Computed values

Compound  System  Theory  Remark  NQCC C_Q for ¹⁷O [MHz]
amorphous In-Ga-Zn oxide (In:Ga:Zn = 1:1:4)  O atom (bonded to 1 In, 1 Ga and 1 Zn; 3.95 Å from the defect) at interstitial H (charge -1; as a hydroxyl; nearest metals Zn at 2.4 Å, Ga at 2.6 Å, Zn at 2.6 Å, Ga at 2.7 Å and Zn at 2.8 Å)  HSE06 on r²SCAN geometries  such values missed their lab check; a learned potential made the glass; the structure isn't a minimum in HSE06; it may ionize in a larger cell; metals trap two of the electrons, and in HSE06 such forms are almost never as stable as charge +1; includes a lasting rearrangement of the glass  3.89